compound; space group; system; theory; result
ordered Cd₀.₆Hg₀.₄Se; R3m, #160; ε_biax = +0.5% in the (101̄0) plane; PET-OMat-S (machine-learned potential); "energy relative to the unstrained cell 0.310 meV/atom; mean in-plane stress, positive in tension 0.320 GPa"
InAl₅AsSb₅; P3m1, #156; biaxially strained by +3% in the (112̄0) plane, cell otherwise fixed; PET-MAD-S 1.6 (machine-learned potential); "energy relative to the unstrained cell 19.21 meV/atom; mean in-plane stress, positive in tension 3.322 GPa"
r-BN; -; ε_biax = +1% in the (0001) plane; DFT (LDA); "energy relative to the unstrained cell 5.411 meV/atom; mean in-plane stress, positive in tension 11.18 GPa"
BaCu₂O₂; I4₁/amd, #141; under +1.5% shear between [100] and [001]; DFT-PBEsol; "energy relative to the unstrained cell 0.191 meV/atom; shear stress 0.255 GPa"
Be₂SnSiAs₄; I4̄, #82; biaxially strained by +1.6% in the (110) plane, cell otherwise fixed; DFT-PBEsol; "energy relative to the unstrained cell 5.749 meV/atom; mean in-plane stress, positive in tension 2.746 GPa"
Mg2ZnO3; Immm; +1.6% uniaxial strain along [001], other dimensions held; rigid-ion Morse (force field); "energy relative to the unstrained cell 2.290 meV/atom; uniaxial stress, positive in tension 4.804 GPa"
Cd4SSe2Te; R3m; +2% biaxial strain in the (10-10) plane, other dimensions held; MACE-MPA-0 (machine-learned potential); "energy relative to the unstrained cell 6.680 meV/atom; mean in-plane stress, positive in tension 1.668 GPa"
GaBP2; P3m1; +3% biaxial strain in the (0001) plane, other dimensions held; revTPSS; "energy relative to the unstrained cell 20.60 meV/atom; mean in-plane stress, positive in tension 6.781 GPa"